Computed values

Task: estimate the DFT-PBEsol result for Sc₃Co₄Zn [R3̄m].
Answer: cell volume per atom 13.6 Å^3/atom

Q: What does DFT-PBEsol give for ScMnPt₂ [P4/mmm] (-3.6% (001) biaxial strain, out-of-plane dimension fixed)?
A: The ⟨σ_∥⟩ (tension positive) is -16.86 GPa.

Task: estimate the r2SCAN+rVV10 result for PI₅ [P4/nmm] (remark: doubtful).
Answer: density of states within about 0.4 eV of the Fermi energy 0.661 states/eV per atom

Task: estimate the DFT-HSE06 result for AuGaS₂ [P4₂/m] (lattice fixed to that of AuAlS₂) (remark: doubtful: two programs disagree under PBEsol).
Answer: average nearest-neighbor distance 2.301 Å and average Ga-site bond length (4 nearest neighbors) 2.302 Å